InGaAsSb in R3m was studied in DFT (LDA), where its electronic DOS in a window of about ±0.2 eV centered on the Fermi energy equals 0.133 states/eV per atom. ZnNiPCl in I-4m2 was studied in DFT-PBE, where its electronic DOS in a window of about ±0.2 eV centered on the Fermi energy equals 0.569 states/eV per atom. Within DFT-PBEsol, LaNiIn₂ in Cmmm, no. 65 (+2.25% [001]/[100] shear strain) is found to have an electronic DOS in a window of about ±0.2 eV centered on the Fermi energy of 0.708 states/eV per atom, a strain energy Es of 1.070 meV per atom and a shear component of the stress tensor of 0.660 GPa. γ-MoC in P6̄m2, no. 187 (+0.75% [11̄00]/[112̄0] shear strain) was studied in DFT-PBE, where its electronic DOS in a window of about ±0.2 eV centered on the Fermi energy equals 0.212 states/eV per atom, its average Fermi velocity equals 5.591 10⁵ m/s, its strain energy Es equals 0.364 meV per atom and its shear component of the stress tensor equals 1.475 GPa.